DFT results

Magnéli phase O9V5
functional: r²SCAN+U
ΔV/V0 on Li insertion: 2.8 %
average lithium insertion voltage: 1.99 V
energy above competing phases after full Li insertion: 54 meV atom⁻¹
inserted Li per f.u.: 1
mean lithium binding energy at interstitial sites: 1.99 eV